{"compound": "one Pt atom replacing one Al atom 2.3 Å under the Al-terminated (001) face of theta-phase CuAl2", "method": "rev-vdW-DF2", "height of Pt above the clean surface's top atoms [Å]": -2.57, "displacement of Pt from the lattice site [Å]": 0.42, "distance from Pt to the nearest Al [Å]": 2.50, "distance from Pt to the nearest Cu [Å]": 2.66, "Bader charge of Pt [e]": -2.06, "largest displacement of a host atom [Å]": 0.43}
{"compound": "Pt substituting for one Al atom at a depth of 2.1 Å in Al/Ru-terminated RuAl(110)", "method": "rev-vdW-DF2", "height of Pt above the clean surface's top atoms [Å]": -2.04, "displacement of Pt from the lattice site [Å]": 0.08, "distance from Pt to the nearest Ru [Å]": 2.62, "distance from Pt to the nearest Al [Å]": 2.89, "Bader charge of Pt [e]": -0.62, "largest displacement of a host atom [Å]": 0.14}
{"compound": "substitutional Pt at the Ta site 1.2 Å below the Si-terminated TaSi2(10-12) surface", "method": "rev-vdW-DF2", "height of Pt above the clean surface's top atoms [Å]": -1.47, "displacement of Pt from the lattice site [Å]": 0.28, "distance from Pt to the nearest Si [Å]": 2.47, "distance from Pt to the nearest Ta [Å]": 2.99, "Bader charge of Pt [e]": -1.23, "largest displacement of a host atom [Å]": 0.60}
{"compound": "Pt substituting for one Si atom at a depth of 2.8 Å in Si/Ti-terminated C54-TiSi2(131)", "system": "axes a < b < c", "method": "rev-vdW-DF2", "height of Pt above the clean surface's top atoms [Å]": -2.76, "displacement of Pt from the lattice site [Å]": 0.08, "distance from Pt to the nearest Si [Å]": 2.51, "distance from Pt to the nearest Ti [Å]": 2.66, "Bader charge of Pt [e]": -1.40, "largest displacement of a host atom [Å]": 0.15}
{"compound": "platinum incorporated at one Si lattice site 2.5 Å beneath the Si-terminated (112) surface of MoSi2 (tetragonal)", "method": "rev-vdW-DF2", "height of Pt above the clean surface's top atoms [Å]": -2.24, "displacement of Pt from the lattice site [Å]": 0.30, "distance from Pt to the nearest Si [Å]": 2.44, "distance from Pt to the nearest Mo [Å]": 2.64, "Bader charge of Pt [e]": -1.18, "largest displacement of a host atom [Å]": 0.36}
{"compound": "Ni/Si-terminated NiSi(010) with one Si atom 5.0 Å below the surface replaced by Pt", "system": "axes b < a < c", "method": "rev-vdW-DF2", "height of Pt above the clean surface's top atoms [Å]": -4.87, "displacement of Pt from the lattice site [Å]": 0.16, "distance from Pt to the nearest Si [Å]": 2.46, "distance from Pt to the nearest Ni [Å]": 2.50, "Bader charge of Pt [e]": -0.72, "largest displacement of a host atom [Å]": 0.36}
{"compound": "Pt_Mo defect 0.7 Å below the Mo(111) surface", "method": "rev-vdW-DF2", "height of Pt above the clean surface's top atoms [Å]": -0.90, "displacement of Pt from the lattice site [Å]": 0.18, "distance from Pt to the nearest Mo [Å]": 2.59, "Bader charge of Pt [e]": -1.25, "largest displacement of a host atom [Å]": 0.15}
{"compound": "(100) face of tungsten with one platinum atom incorporated substitutionally in its first atomic layer", "method": "rev-vdW-DF2", "height of Pt above the clean surface's top atoms [Å]": -0.03, "displacement of Pt from the lattice site [Å]": 0.25, "distance from Pt to the nearest W [Å]": 2.70, "Bader charge of Pt [e]": -0.97, "largest displacement of a host atom [Å]": 0.30}
{"compound": "single Pt_Al defect in the first atomic layer of NiAl(110) (Al/Ni termination)", "method": "rev-vdW-DF2", "height of Pt above the clean surface's top atoms [Å]": -0.10, "displacement of Pt from the lattice site [Å]": 0.10, "distance from Pt to the nearest Ni [Å]": 2.59, "distance from Pt to the nearest Al [Å]": 2.73, "Bader charge of Pt [e]": -1.10, "largest displacement of a host atom [Å]": 0.15}